| crystal | case | theory | remark | result |
|---|---|---|---|---|
| amorphous SiBCN with 8% H (modelled as Si28B24N54C8H10) | one H2O molecule, at one cell's bottleneck, in a ring of 4 Si, 5 B and 9 N atoms, centred 1.78 Å from the nearest atom of the undisturbed glass, closest contact O to H 1.86 Å | transition-state theory on r2SCAN+rVV10 | not checked against measurements; the glass is a bond-switching model; for the intact gas, which may also react with the glass; a lower path may be missing; uncertain by an order of magnitude or more; a real film may be far more permeable | log10(P in mol/m/s/Pa) for the given cell, dilute-gas regime, 200 °C -14.1; log10(P in mol/m/s/Pa) for the given cell, dilute-gas regime, 400 °C -14.4 |
| amorphous SiOCN with 11 at.% H (Si₄₀O₄₀N₁₈C₁₀H₁₄ model) | one Kr atom | transition-state theory on PBE0-D3(BJ) on r2SCAN+rVV10 geometries | not checked against measurements; the glass is a bond-switching model; may hold only below about 10^4 Pa; uncertain by an order of magnitude or more; a real film may be far more permeable | base-10 logarithm of the dilute-gas permeability P in mol/(m s Pa) at 25 °C, median across 5 cells -38.5 |
| amorphous SiO₂ (OH/Si = 1/6, modeled as Si₃₆O₇₅H₆) | one Kr atom, at the diffusion-path bottleneck for a single cell, surrounding ring of 10 Si and 10 O, nearest atom of the undisturbed glass 0.55 Å from the centre, closest gas–glass pair Kr–H at 2.52 Å | transition-state theory on r2SCAN+rVV10 | not checked against measurements; the glass is a bond-switching model; uncertain by an order of magnitude or more; a real film may be far more permeable | log10(P in mol/m/s/Pa) for the given cell, dilute-gas regime, 200 °C -38.2; log10(P in mol/m/s/Pa) for the given cell, dilute-gas regime, 400 °C -31.1 |
| amorphous phase of Si₄O₅N₂ | one HF molecule | transition-state theory on r2SCAN+rVV10 | not checked against measurements; a learned potential made the glass; may hold only below about 10^3 Pa; for the intact gas, which may also react with the glass; uncertain by an order of magnitude or more; a real film may be far more permeable; in some cells the gas reacts beyond the saddle, or one of the path's saddles is unconfirmed, so the barrier may be too low, or the top is approximate, as no saddle converged | base-10 logarithm of the dilute-gas permeability P in mol/(m s Pa) at 25 °C, median across 5 cells -23.5 |
| amorphous phase of SiO₂ | one Ar atom | transition-state theory on r2SCAN+rVV10 | not checked against measurements; a learned potential made the glass; uncertain by an order of magnitude or more | base-10 logarithm of the dilute-gas permeability P in mol/(m s Pa) at 25 °C, median across 5 cells -34.0 |
| OSG network (SiCOH) of composition Si₃₀C₁₀O₅₅H₃₀ with a third as many CH3 groups as silicon atoms | one HCl molecule | transition-state theory on r2SCAN+rVV10 | not checked against measurements; the glass is a bond-switching model; uncertain by an order of magnitude or more; a real film may be far more permeable; in some cells one of the path's saddles is unconfirmed, so the barrier may be too low, or the top is approximate, as no saddle converged, or what the saddle joins is unconfirmed, or a lower path may be missing | base-10 logarithm of the dilute-gas permeability P in mol/(m s Pa) at 200 °C, median across 5 cells -20.0; base-10 logarithm of the dilute-gas permeability P in mol/(m s Pa) at 400 °C, median across 5 cells -18.5 |
| silicon-rich amorphous SiN:H containing 13 at.% hydrogen (modeled as Si₅₂N₅₆H₁₆) | one H2O molecule, in the ring of 8 Si and 6 N atoms forming one cell's bottleneck, centred 1.73 Å from the nearest atom of the undisturbed network, closest approach 1.19 Å (H to H) | transition-state theory on r2SCAN+rVV10 | not checked against measurements; the glass is a bond-switching model; for the intact gas, which may also react with the glass; uncertain by an order of magnitude or more; a real film may be far more permeable | log10(P in mol/m/s/Pa) for the given cell, dilute-gas regime, 200 °C -61.6; log10(P in mol/m/s/Pa) for the given cell, dilute-gas regime, 400 °C -48.2 |
| BPSG (Si₂₈B₆P₄O₇₅ model, Si:B:P = 14:3:2) | one Xe atom, at the bottleneck of one simulation cell, within a ring of 5 Si, 2 B and 7 O, centered 2.01 Å from the nearest atom of the unperturbed glass, shortest contact Xe···O 2.71 Å | transition-state theory on r2SCAN+rVV10 | not checked against measurements; the glass is a bond-switching model; bonds of the glass change; counted from a lower form of the glass; uncertain by an order of magnitude or more; a real film may be far more permeable | log10(P in mol/m/s/Pa) for the given cell, dilute-gas regime, 25 °C -73.1; log10(P in mol/m/s/Pa) for the given cell, dilute-gas regime, 200 °C -51.4; log10(P in mol/m/s/Pa) for the given cell, dilute-gas regime, 400 °C -40.4; log10(P in mol/m/s/Pa) for the given cell, dilute-gas regime, 900 °C -29.3 |
| amorphous phase of HfO₂ | one He atom | transition-state theory on rev-vdW-DF2 on r2SCAN+rVV10 geometries | not checked against measurements; a learned potential made the glass; uncertain by an order of magnitude or more; a real film may be far more permeable; in some cells the top is approximate, as no saddle converged | base-10 logarithm of the dilute-gas permeability P in mol/(m s Pa) at 25 °C, median across 5 cells -50.4; base-10 logarithm of the dilute-gas permeability P in mol/(m s Pa) at 200 °C, median across 5 cells -36.7; base-10 logarithm of the dilute-gas permeability P in mol/(m s Pa) at 400 °C, median across 5 cells -29.8 |
| hydrogenated amorphous silicon carbonitride (SiCN:H) with 21% H (modelled as Si46N32C26H28) | one CH4 molecule, at one cell's bottleneck, in a ring of 11 Si, 5 C and 6 N atoms, centred 1.82 Å from the nearest atom of the undisturbed glass, closest contact H to H 1.73 Å | transition-state theory on r2SCAN+rVV10 | not checked against measurements; the glass is a bond-switching model; for the intact gas, which may also react with the glass; uncertain by an order of magnitude or more; a real film may be far more permeable | log10(P in mol/m/s/Pa) for the given cell, dilute-gas regime, 25 °C -33.6; log10(P in mol/m/s/Pa) for the given cell, dilute-gas regime, 200 °C -26.8; log10(P in mol/m/s/Pa) for the given cell, dilute-gas regime, 400 °C -23.3 |
| amorphous phase of Ta₂O₅ | one H2 molecule, single-cell bottleneck in a ring containing 5 tantalum and 5 oxygen atoms, center-to-nearest-atom distance 1.83 Å in the pristine glass, closest approach 2.14 Å between H and O | transition-state theory on r2SCAN+rVV10 | not checked against measurements; a learned potential made the glass; uncertain by an order of magnitude or more; a real film may be far more permeable | log10(P in mol/m/s/Pa) for the given cell, dilute-gas regime, 25 °C -19.8; log10(P in mol/m/s/Pa) for the given cell, dilute-gas regime, 200 °C -17.5; log10(P in mol/m/s/Pa) for the given cell, dilute-gas regime, 400 °C -16.2 |
| a-SiN:H with 20 at.% H (Si₄₄N₆₂H₂₆ model) | one Ne atom | transition-state theory on rev-vdW-DF2 on r2SCAN+rVV10 geometries | not checked against measurements; the glass is a bond-switching model; uncertain by an order of magnitude or more; a real film may be far more permeable; in some cells the barrier is only a lower bound for its path, or the top is approximate, as no saddle converged | base-10 logarithm of the dilute-gas permeability P in mol/(m s Pa) at 25 °C, median across 5 cells -36.1; base-10 logarithm of the dilute-gas permeability P in mol/(m s Pa) at 200 °C, median across 5 cells -27.9; base-10 logarithm of the dilute-gas permeability P in mol/(m s Pa) at 400 °C, median across 5 cells -23.8 |
| hydrogenated amorphous silicon, with 10% H (modelled as H12Si108) | one Ne atom | transition-state theory on r2SCAN on r2SCAN+rVV10 geometries | not checked against measurements; a learned potential made the glass; uncertain by an order of magnitude or more; a real film may be far more permeable; in some cells the top is approximate, as no saddle converged | base-10 logarithm of the dilute-gas permeability P in mol/(m s Pa) at 25 °C, median across 5 cells -52.0; base-10 logarithm of the dilute-gas permeability P in mol/(m s Pa) at 200 °C, median across 5 cells -38.0; base-10 logarithm of the dilute-gas permeability P in mol/(m s Pa) at 400 °C, median across 5 cells -30.9 |
| amorphous silicon oxycarbide with 9% C and no H (modelled as Si42C10O64) | one CO2 molecule | transition-state theory on rev-vdW-DF2 on r2SCAN+rVV10 geometries | not checked against measurements; the glass is a bond-switching model; for the intact gas, which may also react with the glass; uncertain by an order of magnitude or more; a real film may be far more permeable; in some cells one of the path's saddles is unconfirmed, so the barrier may be too low | base-10 logarithm of the dilute-gas permeability P in mol/(m s Pa) at 200 °C, median across 5 cells -21.9; base-10 logarithm of the dilute-gas permeability P in mol/(m s Pa) at 400 °C, median across 5 cells -19.9; base-10 logarithm of the dilute-gas permeability P in mol/(m s Pa) at 900 °C, median across 5 cells -17.8 |
| fluorosilicate glass (SiOF) with 7 atomic percent fluorine (model composition Si₃₆F₈O₆₈) | one Ne atom, single-cell bottleneck in a ring containing 11 silicon and 11 oxygen atoms, center-to-nearest-atom distance 2.17 Å in the pristine glass, closest approach 2.53 Å between Ne and O | transition-state theory on r2SCAN+rVV10 | not checked against measurements; the glass is a bond-switching model; uncertain by an order of magnitude or more; a real film may be far more permeable | log10(P in mol/m/s/Pa) for the given cell, dilute-gas regime, 25 °C -16.6; log10(P in mol/m/s/Pa) for the given cell, dilute-gas regime, 200 °C -15.5; log10(P in mol/m/s/Pa) for the given cell, dilute-gas regime, 400 °C -14.9; log10(P in mol/m/s/Pa) for the given cell, dilute-gas regime, 900 °C -14.2 |
| organosilicate glass (SiCOH) with two methyl groups to three Si (modelled as Si27C18O45H54) | one H2 molecule, at one cell's bottleneck, in a ring of 11 Si and 11 O atoms, centred 1.8 Å from the nearest atom of the undisturbed glass, closest contact H to O 2.29 Å | transition-state theory on r2SCAN+rVV10 | not checked against measurements; the glass is a bond-switching model; the top is approximate, as no saddle converged; uncertain by an order of magnitude or more; a real film may be far more permeable | log10(P in mol/m/s/Pa) for the given cell, dilute-gas regime, 25 °C -18.8; log10(P in mol/m/s/Pa) for the given cell, dilute-gas regime, 200 °C -16.5; log10(P in mol/m/s/Pa) for the given cell, dilute-gas regime, 400 °C -15.4 |
| amorphous Al2O3 | one He atom | transition-state theory on PBE0-D3(BJ) on r2SCAN+rVV10 geometries | not checked against measurements; a learned potential made the glass; uncertain by an order of magnitude or more; a real film may be far more permeable | base-10 logarithm of the dilute-gas permeability P in mol/(m s Pa) at 25 °C, median across 5 cells -40.0; base-10 logarithm of the dilute-gas permeability P in mol/(m s Pa) at 200 °C, median across 5 cells -30.2; base-10 logarithm of the dilute-gas permeability P in mol/(m s Pa) at 400 °C, median across 5 cells -25.3 |
| hydrogenated amorphous silicon carbonitride (SiCN:H) with 39% H (modelled as Si36N22C28H54) | one N2 molecule, at one cell's bottleneck, in a ring of 13 Si, 10 C and 3 N atoms, centred 1.78 Å from the nearest atom of the undisturbed glass, closest contact N to H 2.28 Å | transition-state theory on r2SCAN+rVV10 | not checked against measurements; the glass is a bond-switching model; uncertain by an order of magnitude or more; a real film may be far more permeable | log10(P in mol/m/s/Pa) for the given cell, dilute-gas regime, 25 °C -23.9; log10(P in mol/m/s/Pa) for the given cell, dilute-gas regime, 200 °C -20.5; log10(P in mol/m/s/Pa) for the given cell, dilute-gas regime, 400 °C -18.7 |
| amorphous phase of ZrO₂ | one N2 molecule, single-cell bottleneck in a ring containing 5 zirconium and 5 oxygen atoms, center-to-nearest-atom distance 1.2 Å in the pristine glass, closest approach 2.21 Å between N and O | transition-state theory on r2SCAN+rVV10 | not checked against measurements; a learned potential made the glass; bonds of the glass change; for the intact gas, which may also react with the glass; uncertain by an order of magnitude or more; a real film may be far more permeable | log10(P in mol/m/s/Pa) for the given cell, dilute-gas regime, 25 °C -98.2; log10(P in mol/m/s/Pa) for the given cell, dilute-gas regime, 200 °C -67.8; log10(P in mol/m/s/Pa) for the given cell, dilute-gas regime, 400 °C -52.3 |
| a-C:H with a hydrogen content of 36 at.% (simulation cell C₉₆H₅₄) | one He atom | transition-state theory on rev-vdW-DF2 on r2SCAN+rVV10 geometries | not checked against measurements; the glass is a bond-switching model; uncertain by an order of magnitude or more; a real film may be far more permeable | base-10 logarithm of the dilute-gas permeability P in mol/(m s Pa) at 25 °C, median across 5 cells -22.5; base-10 logarithm of the dilute-gas permeability P in mol/(m s Pa) at 200 °C, median across 5 cells -19.1; base-10 logarithm of the dilute-gas permeability P in mol/(m s Pa) at 400 °C, median across 5 cells -17.3 |
| P2O5-SiO2 glass with an atomic ratio Si:P of 8:1 (model composition Si₃₂P₄O₇₄) | one NH3 molecule | transition-state theory on r2SCAN on r2SCAN+rVV10 geometries | not checked against measurements; the glass is a bond-switching model; may hold only below about 10^3 Pa; uncertain by an order of magnitude or more; a real film may be far more permeable; in some cells a lower path may be missing | base-10 logarithm of the dilute-gas permeability P in mol/(m s Pa) at 25 °C, median across 5 cells -23.7 |
| organosilicate glass (SiCOH) with CH3/Si = 1 (Si₂₂C₂₂O₃₃H₆₆ model) | one HF molecule, at the bottleneck in one periodic cell, closest contact 1.57 Å between H of the gas and O of the glass, opening centred 0.51 Å from the nearest atom of the undisturbed structure | transition-state theory on r2SCAN+rVV10 | not checked against measurements; the glass is a bond-switching model; may hold only below about 10^3 Pa; a lower path may be missing; uncertain by an order of magnitude or more; a real film may be far more permeable | log10(P in mol/m/s/Pa) for the given cell, dilute-gas regime, 25 °C -12.6 |
| amorphous phase of Si₂N₂O | one H2O molecule, at the bottleneck of one simulation cell, within a ring of 7 Si, 5 N and 2 O, centered 1.79 Å from the nearest atom of the unperturbed glass, shortest contact H···O 1.42 Å | transition-state theory on r2SCAN+rVV10 | not checked against measurements; a learned potential made the glass; for the intact gas, which may also react with the glass; uncertain by an order of magnitude or more; a real film may be far more permeable | log10(P in mol/m/s/Pa) for the given cell, dilute-gas regime, 200 °C -46.1; log10(P in mol/m/s/Pa) for the given cell, dilute-gas regime, 400 °C -37.3; log10(P in mol/m/s/Pa) for the given cell, dilute-gas regime, 900 °C -28.3 |
| hydrogenated a-SiC containing 42 atom % H (Si₄₀C₄₄H₆₀ supercell) | one CO molecule | transition-state theory on r2SCAN+rVV10 | not checked against measurements; the glass is a bond-switching model; for the intact gas, which may also react with the glass; uncertain by an order of magnitude or more; a real film may be far more permeable; in some cells a lower path may be missing | base-10 logarithm of the dilute-gas permeability P in mol/(m s Pa) at 25 °C, median across 5 cells -45.9; base-10 logarithm of the dilute-gas permeability P in mol/(m s Pa) at 200 °C, median across 5 cells -34.7; base-10 logarithm of the dilute-gas permeability P in mol/(m s Pa) at 400 °C, median across 5 cells -29.0 |
| amorphous phase of Al₂SiO₅ | one Ar atom, at the bottleneck of one simulation cell, within a ring of 4 Al, 2 Si and 6 O, centered 1.96 Å from the nearest atom of the unperturbed glass, shortest contact Ar···O 2.55 Å | transition-state theory on r2SCAN+rVV10 | not checked against measurements; a learned potential made the glass; bonds of the glass change; uncertain by an order of magnitude or more; a real film may be far more permeable | log10(P in mol/m/s/Pa) for the given cell, dilute-gas regime, 25 °C -60.2; log10(P in mol/m/s/Pa) for the given cell, dilute-gas regime, 200 °C -43.1; log10(P in mol/m/s/Pa) for the given cell, dilute-gas regime, 400 °C -34.5; log10(P in mol/m/s/Pa) for the given cell, dilute-gas regime, 900 °C -25.7 |
| amorphous Nb2O5 | one Ne atom, at one cell's bottleneck, in a ring of 7 Nb and 7 O atoms, centred 1.89 Å from the nearest atom of the undisturbed glass, closest contact Ne to O 2.26 Å | transition-state theory on r2SCAN+rVV10 | not checked against measurements; a learned potential made the glass; uncertain by an order of magnitude or more; a real film may be far more permeable | log10(P in mol/m/s/Pa) for the given cell, dilute-gas regime, 25 °C -35.0; log10(P in mol/m/s/Pa) for the given cell, dilute-gas regime, 200 °C -27.3; log10(P in mol/m/s/Pa) for the given cell, dilute-gas regime, 400 °C -23.3 |
| amorphous HfSiO4 | one H2O molecule, at one cell's bottleneck, in a ring of 2 Hf, 5 Si and 7 O atoms, centred 1.82 Å from the nearest atom of the undisturbed glass, closest contact H to O 1.77 Å | transition-state theory on r2SCAN+rVV10 | not checked against measurements; a learned potential made the glass; for the intact gas, which may also react with the glass; uncertain by an order of magnitude or more; a real film may be far more permeable | log10(P in mol/m/s/Pa) for the given cell, dilute-gas regime, 200 °C -18.2; log10(P in mol/m/s/Pa) for the given cell, dilute-gas regime, 400 °C -17.4; log10(P in mol/m/s/Pa) for the given cell, dilute-gas regime, 900 °C -16.4 |